Computed values

Task: estimate the r²SCAN+rVV10//rev-vdW-DF2 result for CH2CH adsorbed on the Ru (10-15) facet (remark: the same calculation in rev-vdW-DF2 missed its lab check).
Answer: formation energy (against CH4(g) and H2(g)) 1.18 eV

Q: What does r²SCAN+rVV10 give for pseudomorphic Re on Ir(110) (2 monolayers)?
A: The work function is 4.70 eV, the shortest distance from the first layer to substrate Ir is 2.68 Å, the Bader charge per atom of the first layer is 0.33 e, the magnitude of the top layer's Hirshfeld spin moment per atom is 0.00 μB and the top layer's d-band centre relative to the Fermi level is -0.81 eV.

Task: estimate the vdW-DF2 result for AlCl3(ads) on clean Ta(110) (coverage 0.81 per nm², reacted: split into Al (on Ta) and 3 × Cl (on Ta), 3 Al-Cl bonds opened) (remark: the same calculation in r2SCAN+rVV10 missed its lab check).
Answer: reactive adsorption energy (against half a free Al2Cl6 molecule) -2.63 eV

Task: estimate the HSE06-D3(BJ)//r²SCAN+rVV10 result for the reaction Zr* + F* + HNMe2(g) → Zr(NMe2)* + HF(g) at the added Zr atom (originally bonded to 6 F) on β-ZrF4(100) with one ZrF4 adunit (lateral cell area of 1.54 nm²) (remark: not checked against measurements).
Answer: reaction energy of the ligand's uptake 0.69 eV

Task: estimate the transition-state theory on optB88-vdW//r²SCAN+rVV10 result for the reaction [C5H7O2]* + Mo(NtBu)2(NMe2)2 → NMe2* + [C5H7O2]Mo(NtBu)2(NMe2)* (Mo(NtBu)2(NMe2)2 = bis(tert-butylimido)bis(dimethylamido)molybdenum) at a full inhibitor layer of acetylacetone (enol) (bound by Hacac → C5H7O2* + ½ H2; 3.3 per nm²), less one molecule per cell, on pristine Mo(110) (1.54 nm² supercell, gas pressure 10 Pa) (remark: not checked against measurements; from a constrained structure, not a true saddle; with estimated vibrations).
Answer: log10 of the rate constant of the reaction from the adsorbed state in s⁻¹ (250 °C) -10.5

Task: estimate the r2SCAN meta-GGA result for an In atom (bonded to 5 O; 3.84 Å from the defect) at interstitial H (charge +1; as a hydroxyl; nearest metals Zn at 2.7 Å, Zn at 2.7 Å, Zn at 2.7 Å, Zn at 3.5 Å and In at 3.8 Å) in underdense amorphous InGaZnO4 of density 5.24 g/cm³ (remark: not checked against measurements; a learned potential made the glass; without the cell's charged background, about 0.2 eV higher per unit of positive charge; with the core hole its sign may differ).
Answer: initial-state In 1s binding-energy shift (relative to its element's mean in the defect-free film) 0.08 eV and initial-state In 1s binding-energy shift (relative to the same atom without the defect) 0.01 eV

Q: What does HSE06-D3(BJ)//r²SCAN+rVV10 give for the reaction O-H* + Hf(NEtMe)4 → O-Hf(NEtMe)3* + HNEtMe (first ligand exchange) on amorphous SiO2 with a surface OH concentration of 4.1 per nm² (1.45 nm² slab cell) (remark: r2SCAN+rVV10 missed its lab check on barriers; a barrierless path may exist; a lower path may exist; one patch of a glass that a learned potential made)?
A: The activation barrier (from the adsorbed state) is 0.15 eV, the transition-state energy (relative to the separated reactants) is -1.33 eV, the reverse barrier (from the adsorbed products) is 1.07 eV and the overall barrier (largest rise from any state to a later one, desorption included) is 0.21 eV.

Q: What does r²SCAN+rVV10 give for SiH4 adsorbed on amorphous Si3N4 with 4.3 NH2 and 4.3 NH per nm² (1.16 nm² cell) (remark: one patch of a glass that a learned potential made; the slab has a lower form)?
A: The shortest distance from the molecule's Si to the surface's N is 2.92 Å and the net Bader charge of the adsorbed molecule is -0.02 e.

Task: estimate the r²SCAN + transition-state theory with a kT/h prefactor result for an N vacancy near the interface of Si3N4 on the polar faces of GaN (1.4 Å into the amorphous Si3N4 from interface 2, the N face, (000-1), of GaN against Si3N4, total charge +1, reaction: the N vacancy + H2 → 2 H on its cations) (remark: one path at one site in one model; the bonds that change differ from those named; not checked against measurements).
Answer: log10 of the zero-point-corrected reverse rate per second (at 125 °C) -0.4 and log10 of the zero-point-corrected reverse rate per second (at 400 °C) 5.3

Q: What does scalar-relativistic CCSD(T) give for the scandium–rhenium neutral-atom pair in isolation (lowest-lying state found, measured from the free-atom dissociation limit) (remark: not checked against measurements; lacks spin-orbit coupling, which matters here)?
A: The interaction energy (1 Å apart) is 131.5 eV, the interaction energy (1.1 Å apart) is 79.87 eV, the interaction energy (1.2 Å apart) is 48.21 eV, the interaction energy (1.3 Å apart) is 28.36 eV, the interaction energy (1.4 Å apart) is 16.00 eV and the interaction energy (1.5 Å apart) is 8.573 eV.

Task: estimate the r2SCAN meta-GGA result for O-segregated Mo(110)/TiN(001) coincidence interface (Γ = 1/0.84 atoms/nm², 12:10 interface supercell, twisted by 26.2°, TiN lattice strained -1.9% and -4.1%) (remark: this method missed its lab check; an idealized interface, with no sites tried inside the TiN; the fracture surfaces are metastable).
Answer: Rice-Wang change in the work of separation per solute atom (negative if embrittling) (solute on the TiN fracture surface) -0.50 eV and change in the work of separation per area (solute on the TiN fracture surface) -0.10 J/m²

Q: What does HSE06+rVV10 on r²SCAN+rVV10 geometries give for one Ga atom adsorbed on suspended graphene with an SW(55-77) defect (remark: not checked against measurements)?
A: The barrier to pass through the sheet from where it lands is 5.48 eV.

Q: What does rev-vdW-DF2//r²SCAN+rVV10 give for the reaction NH2(surface) + HF(g) → F(surface) + NH3(g) on GaN(0001) with 75% of the surface Ga atoms terminated by NH2 and 25% by NH3, after replacement of 5.7 NH2/nm² with F (lateral cell area of 1.05 nm²) (remark: not checked against measurements; the polar slab has an unscreened field)?
A: The mean reaction energy (from zero up to this coverage) is -0.97 eV and the mean reaction energy (from 2.9 per nm² up to this coverage) is -0.84 eV.

Q: What does r²SCAN+rVV10 give for WCl5 adsorbed on a free-standing hexagonal BN monolayer (non-dissociative adsorption, θ = 0.74 nm⁻²)?
A: The net Bader charge on the adsorbate is -0.03 e, the vacuum level shift on adsorption is -0.38 eV and the magnitude of the adsorbate's Hirshfeld spin moment is 0.99 μB.

Q: What does HSE06 hybrid DFT give for oxygen interstitial (O_i) in a-In-Ga-Zn-O with In:Ga:Zn = 4:2:3 (at a site where it rests at charge 0 as a peroxide ion, with O bonded to In at 2.12 Å, In at 2.20 Å, In at 2.55 Å, and O bonded to Zn at 1.94 Å, In at 2.18 Å, Ga at 2.23 Å, Fermi level at the conduction band minimum, against ½O2) (remark: a learned potential made the glass; not checked against measurements, and a related check on crystals missed; a single hole may be bound too weakly; one site in one model; includes a lasting rearrangement of the glass)?
A: The formation energy (charge -1) is 0.49 eV.

Task: estimate the harmonic transition-state theory on RPBE//rev-vdW-DF2 result for bond cleavage in adsorbed C2H5 yielding CH3CH* + H* on the Mo/Si termination of tetragonal MoSi2(110).
Answer: log10 of the forward rate constant in s⁻¹ (200 °C) 8.0, log10 of the forward rate constant in s⁻¹ (300 °C) 8.9, log10 of the forward rate constant in s⁻¹ (400 °C) 9.5 and log10 of the backward rate constant in s⁻¹ (300 °C, per site at unit coverages) 7.9